Calculated properties

Sc$_{2}$TiN$_{3}$ [Cmcm, orthorhombic] by DFT-PBEsol → average volume per atom 10.4 Å³/atom
CuHS [Aem2, orthorhombic] by rev-vdW-DF2 → average volume per atom 15.4 Å³/atom